DFT results

crystal; symmetry; system; method; remark; magnetic moment [μB/atom]
CrBi₃Se₆S₂; C2/m; -; r2SCAN+rVV10; -; 0.16
V-Mn-Fe-Mg compound VMnFeMg; F4̄3m; -; PBEsol+SOC; doubtful; 0.49
VSnS₂Se₂; Pm; +3% equibiaxial strain in (100); LDA; -; 0.08
cesium vanadium chloride CsVCl₃; P6₃/mmc; +1.5% equibiaxial strain in (0001); vdW-DF2; doubtful: the run may have ended in a false, metastable or unconverged electronic or spin state; 0.45
NiAg2CuO4; P2/m; +1% biaxial strain in the (001) plane; PBEsol; -; 0.09
Mn-Au-Zn compound Mn₂Au₄Zn₃; C2/m; -; PBEsol; -; 0.87
U-Re-Os-Al compound U₄ReOsAl₆; P3̄m1; under uniaxial strain of +4.5% in the [0001] direction, other dimensions fixed; r2SCAN; -; 0.91
MnGa2Se4; I-4; -; WC; -; 0.71
GdGaO3; Pm-3m; on the lattice of LaGaO3; PBEsol; -; 1.40
Mn-Co-Pt-Ni compound MnCo₃Pt₂Ni₂; P4̄m2; pressurized to 4 GPa; LDA; -; 1.14
Ni-Cu compound Ni₅Cu₃; R3̄m; -; r2SCAN; doubtful; 0.32
FeRh4AuGa2; P4/mmm; +3% biaxial strain in the (001) plane, other dimensions held; r2SCAN; -; 0.63
Mn-Pt compound Mn₃Pt; P4̄m2; under uniaxial strain of -1.6% in the [100] direction; r2SCAN; -; 0.00
Ba₂CoZnO₂S₂; P3m1; -; TPSS; -; 0.38
ZrRuMnAl; F-43m; +1.6% uniaxial strain along [001]; r2SCAN; -; 0.87
rutile MoO2; P42/mnm; +1.5% biaxial strain in the (110) plane, other dimensions held; TM; -; 0.67
vanadium gold arsenide VAu₅As; P4/mmm; cell parameters taken from VPd₅As; PBEsol; -; 0.34
MoPt3; Pm-3m; -; AM05; -; 0.35
Li₂MnGeSe₄; I4̄2m; 120° magnetic spiral; r2SCAN; -; 0.00
Fe-Pd compound Fe₂Pd₇; Fmmm; AFM, alternating (010) planes; PBEsol; -; 0.00
Hf4CrN4; I4/m; -; PBEsol+SOC; -; 0.02
V₂Zr₂Se₇Te; Pm; -; r2SCAN+D3(BJ); -; 0.20
Mn-Ru-Zn compound Mn₃Ru₄Zn; R3̄m; cell parameters taken from Ta₃Ru₄Zn; PBEsol; -; 0.99
LiCrTe2; P-3m1; spins parallel; HSE06; -; 0.75
Ru-Co-Ni compound Ru₃Co₃Ni₂; Immm; -; PBEsol; -; 0.42
Co-Ni-In compound Co₃Ni₃In₂; R3m; -; PBEsol; -; 0.60
Fe-In compound Fe₂In; P3̄m1; cell parameters taken from Fe₂Al; LDA; -; 1.26
Pt-Fe-Ni compound PtFe₄Ni₃; C2; under uniaxial strain of +4.5% in the [100] direction; r2SCAN; -; 1.75
RhCoPtAl; Pmmm; spins parallel; LDA; doubtful; 0.25
MnBPb; P2₁/m; moments alternating up-down-up-down; LDA; -; 0.00
Ru2Ir9Co; P4/mmm; at 3 GPa; SCAN+rVV10; -; 0.17
Co-Sn compound Co₂Sn₃; P4̄c2; -; r2SCAN; doubtful; 0.36